Simulation summary

With r2SCAN+rVV10, we obtain for the reaction B-O + H2 → B-H + H-O of one molecule with one B-O bond in Si₃₀B₈O₇₂ model of borosilicate glass with four B for every 15 Si (reacted state of one typical bond of 1.37 Å, first shell of 3 O around the attacked B and 1 B + 1 Si around the departing O, whose bond angle is 118°) (remark: the glass is a bond-switching model; the attacked bond doesn't fully break) a distance between the attacked B and the leaving O of 1.69 Å, a B–H distance (attacked atom to the molecule's attacking atom) of 1.18 Å, an attacking hydrogen–transferred hydrogen separation of 2.27 Å and a distance between the leaving O and the transferred H of 0.98 Å.